Calculated properties

monoclinic (P21/c) Hf0.5Zr0.5O2 with Sc on 6.25% of the cation sites, compensating vacancies on 1.56% of the O sites and uncompensated vacancies on 1.56% of the O sites, stress-free, one quasi-random Hf15Zr15Sc2O62 cell / DFT (PBEsol) (remark: not checked against measurements) / direction-averaged clamped-strain static permittivity: 19.3 / average high-frequency dielectric constant ε_∞: 5.29 / lowest principal static dielectric constant at constant strain: 16.2 / middle eigenvalue of the static dielectric tensor at fixed strain: 20.0 / ε_max^S (static, largest principal value): 21.6
Hf0.5Zr0.5O2, tetragonal, S.G. P42/nmc, 12.5% of cation sites occupied by Ce, epitaxial constraint: polar phase (001), biaxial strain 0%, orientation of lowest energy for this phase, 1 SQS, Hf14Zr14Ce4O64 / DFT-LDA (remark: the same calculation in r2SCAN+rVV10 missed its lab check) / direction-averaged clamped-strain static permittivity: 51.6 / out-of-plane static permittivity at fixed strain, fourfold axis in plane: 63.2 / lowest principal static dielectric constant at constant strain: 21.8 / middle eigenvalue of the static dielectric tensor at fixed strain: 60.8 / ε_max^S (static, largest principal value): 72.1
tetragonal (P42/nmc) Hf0.5Zr0.5O2, clamped to the polar phase's (101) plane at +2% biaxial strain, in its own lowest orientation, one quasi-random Hf16Zr16O64 cell / r2SCAN+rVV10 (remark: this method missed its lab check; the tetragonal cell is distorted, and is tetragonal only on average) / direction-averaged clamped-strain static permittivity: 35.7 / out-of-plane static dielectric constant (constant strain, fourfold axis ~45° from the surface normal): 30.3 / lowest principal static dielectric constant at constant strain: 18.5 / middle eigenvalue of the static dielectric tensor at fixed strain: 43.0 / ε_max^S (static, largest principal value): 45.7
Al-doped tetragonal (P42/nmc) ZrO2 with Al on 12.5% of cation sites and compensating vacancies on 3.12% of O sites, zero external stress, random alloy modelled by one Zr28Al4O62 SQS / DFT (PBEsol) (remark: the same calculation in r2SCAN+rVV10 missed its lab check; the tetragonal cell is distorted, and is tetragonal only on average) / direction-averaged clamped-strain static permittivity: 28.1 / lowest principal static dielectric constant at constant strain: 23.4 / middle eigenvalue of the static dielectric tensor at fixed strain: 28.9 / ε_max^S (static, largest principal value): 31.9